Computed values

Si5 Sr4 Zn3 in P-6m2, (0001) slab
functional: r2SCAN
surface energy σ: 1.07 J/m2